[optB88-vdW//rev-vdW-DF2] splitting of surface-bound HCHO into surface-bound HCO and one H adatom on Ru(0001) with C6H5C2H5 preadsorbed at an areal density of 1.3 nm⁻², 1.59 nm² cell, PhEt: ethylbenzene (remark: not checked against measurements; an adsorbed state may be short-lived): reaction energy E_rxn, non-interacting separate adsorbates = -0.47 eV
[optB88-vdW on rev-vdW-DF2 geometries] Cu(110) (clean surface), ordered monolayer of the phosphonic acid C6H7O3P (R-PO(OH)2 → RPO3H* + ½ H2, R = phenyl), coverage 3.19 molecules nm⁻², 2 per surface cell (remark: not checked against measurements; noisy by about 0.05 eV): work function of the unfunctionalized surface = 4.75 eV
[ωB97M-V/SMD//B3LYP-D4 with no outer waters] aqueous conversion of [Mn(NO3)2(H2O)4] (pentagonal bipyramidal, sextet, ligand bound by 3 O) to [Mn(NO3)2(H2O)3] (pentagonal bipyramidal, sextet, ligand bound by 4 O), balanced by liquid water; ligand, in any protonation state: nitrate (remark: not checked against measurements): standard Gibbs energy difference (products − reactants) at 25 °C = -3.5 kJ mol⁻¹
[ωB97M-V/C-PCM//B3LYP-D4] the aqueous cleavage of the Si-C bond of SiF3-CH2Cl (a cluster model of a low-k film, as made or after a plasma) by OH⁻, 3 further explicit waters, etchant at 1 mol/L, associative path (remark: this method missed its lab check; no saddle was found, so a constrained structure stands in for it; in ωB97M-V/SMD it lies below a neighboring minimum, so is no barrier from that side): Gibbs energy of activation for TS1 measured from the separated reactants (Si-O formation and H transfer, 25 °C) = 31.8 kJ mol⁻¹